{"formula": "CF2 on an a-SiO2 slab with a surface density of 4.1 F per nm²", "case": "associative (non-dissociative) adsorption at 0.69 nm⁻²", "xc": "r2SCAN+rVV10", "remark": "one small patch, and a learned potential made the glass; the surface is metastable, as it has a lower form; at best metastable, as a reacted form is lower in r2SCAN+rVV10", "d_min(C_ads···O_surf), nonbonded [Å]": 2.89, "largest C-F bond length change, adsorbed minus free molecule [Å]": -0.004}
{"formula": "monoclinic HfO2", "sg": "P21/c", "case": "Cu on Hf's site, charge 0, spin 1/2, about C1 symmetry, nucleus: Hf with 7 O at 2.06 to 2.16 Å, 2.06 Å from the atom with the most spin", "xc": "PBEsol on HSE06 geometries", "remark": "hardly checked against measurements for such a metal; a lower, rearranged state exists; the isotropic part lacks core polarization", "isotropic component of the ¹⁷⁷Hf hyperfine tensor [MHz]": -19.9, "¹⁷⁷Hf anisotropic hyperfine parameter b (A∥ = a + 2b) [MHz]": 0.50}
{"formula": "InGaZnO4 in a low-density amorphous state at 5.53 g/cm³", "case": "O atom (neighbours Ga at 1.82 Å (which has 4 O), In at 2.16 Å (6 O), In at 2.28 Å (4 O); 2.71 Å from the defect) at interstitial H (charge -1; as H on metal; nearest metals In at 1.7 Å, Ga at 2.9 Å, In at 2.9 Å, Ga at 3.4 Å and Ga at 3.5 Å)", "xc": "r²SCAN", "remark": "such values missed their lab check; a learned potential made the glass; usually not the lowest form at this charge; includes a lasting rearrangement of the glass", "C_Q(¹⁷O) [MHz]": 5.62, "quadrupolar asymmetry parameter η_Q": 0.56}
{"formula": "half-monolayer (2×1) phase of O in triply coordinated sites on Mo(110)", "case": "surface O atom (bonded to 3 Mo, and to Ru of the adsorbate; 0.1 Å above the adsorbate-free surface's top heavy atom; one of 2 alike) beside intact adsorbed (benzene)(1,3-cyclohexadiene)ruthenium, surface concentration Γ = 0.89 nm⁻²", "xc": "r2SCAN ΔSCF on r2SCAN+rVV10 geometries", "remark": "its lab check passed, but had no case like this; partly dissociated, with a bond stretched by over 18%; at best metastable, as a reacted form is lower", "O 1s core-level binding energy relative to E_F (calibrated against one experimental peak) [eV]": 530.43}
{"formula": "aqueous [Al(NH2OH)(OH)(H2O)4]²⁺", "case": "octahedral, singlet, ligand bound by 1 O on N, protonated at amine N; ligand, in any protonation state: hydroxylamine", "xc": "B3LYP-D4/C-PCM with no outer waters", "bond length from Al to the ligand's O on N [Å]": 1.866, "bond distance between aluminum and the hydroxyl oxygen [Å]": 1.786, "shortest Al–O(aqua) bond length [Å]": 1.945, "maximum Al–O distance to coordinated water [Å]": 1.974}
{"formula": "H/Si(110) (H-capped everywhere but the reacting site)", "case": "band of the bend of SiH bonded to three Si (2 modes per cell) at the reacting site after the step SiH4(g) → SiH3* + H* (at two bonded surface atoms (bare Si and bare Si)), cell area 1.3 nm²", "xc": "PBEsol", "remark": "the product may have lower forms", "harmonic vibrational frequency (intensity-weighted average) [cm⁻¹]": 594}
{"formula": "amorphous InZnO_x (In/Zn = 5/1)", "case": "H atom (of a hydroxyl; nearest O at 0.990 and 1.88 Å; its O has In at 2.26 Å (which has 6 O), In at 2.32 Å (5 O), In at 2.41 Å (6 O)) at interstitial H (charge +1; as a hydroxyl; nearest metals In at 2.6 Å, In at 2.7 Å, In at 2.9 Å, In at 3.0 Å and In at 3.2 Å)", "xc": "LAK on r2SCAN geometries", "remark": "such values missed their lab check, which had only other elements; a learned potential made the glass", "²H quadrupole coupling C_Q (eQV_zz/h) [MHz]": 0.223, "quadrupolar asymmetry parameter η_Q": 0.10}
{"formula": "interstitial H near the interface of Al2O3 on Al0.25Ga0.75N(0001)", "case": "1.2 Å into the amorphous Al2O3 from interface 1, the Ga face, (0001), of Al0.25Ga0.75N against Al2O3, bonded to 1 O at charge +1, bonded to 1 Al at charge -1", "xc": "HISS", "remark": "one site in one model; its depth differs with its charge; the same calculation in HSE06 missed its lab check", "ε(+1/-1) − E_VBM, Al0.25Ga0.75N [eV]": 3.85}
{"formula": "β-Si3N4(0001) surface with OH and NH densities of 6.0 and 6.0 nm⁻², respectively", "case": "reaction O-H* + Ru(dmpd)2 → O-Ru(dmpd)* + Hdmpd (Ru(dmpd)2 = bis(2,4-dimethylpentadienyl)ruthenium), supercell area 1.50 nm², p_gas = 10 Pa", "xc": "transition-state theory on r2SCAN+rVV10", "remark": "this method missed its lab check on sticking probabilities; a lower path may exist; the saddle may be that of another motion; the slab has a lower form", "log10 of the net rate per site in s⁻¹ at 150 °C, ignoring competing reactions": -5.4, "log10 of the net rate per site in s⁻¹ at 250 °C, ignoring competing reactions": -3.5, "log10 of the net rate per site in s⁻¹ at 350 °C, ignoring competing reactions": -2.9, "log10 of the net rate per site in s⁻¹ at 450 °C, ignoring competing reactions": -2.6}
{"formula": "SnO2 (anatase)", "case": "fully optimized at 0 GPa, I41/amd space group", "xc": "r2SCAN+rVV10", "remark": "not checked against measurements", "O character of the VBM": 0.96, "Sn character of the CBM": 0.57, "O character of the CBM": 0.43}
{"formula": "AlHMe2 adsorbed on bare Ru(0001)", "case": "associative (non-dissociative) adsorption at 0.99 nm⁻²", "xc": "r2SCAN+rVV10", "remark": "at best metastable, as a reacted form is lower in r2SCAN+rVV10", "minimum C-Ru distance between adsorbate C and surface Ru [Å]": 2.59, "minimum Al-Ru distance between adsorbate Al and surface Ru [Å]": 2.47, "minimum H-Ru distance between adsorbate H and surface Ru [Å]": 1.71, "largest Al-H bond length change, adsorbed minus free molecule [Å]": 0.236, "largest Al-C bond length change, adsorbed minus free molecule [Å]": 0.044, "largest C-H bond length change, adsorbed minus free molecule [Å]": 0.019}
{"formula": "amorphous multicomponent oxide with In, Ga and Zn cations in a mole ratio of 4:2:3", "case": "In atom (bonded to 6 O at 2.05 to 2.51 Å), pristine, quenched model 2", "xc": "HSE06 on r2SCAN geometries", "remark": "such values missed their lab check, which had only other elements; a learned potential made the glass", "quadrupole coupling constant C_Q of ¹¹⁵In [MHz]": 339}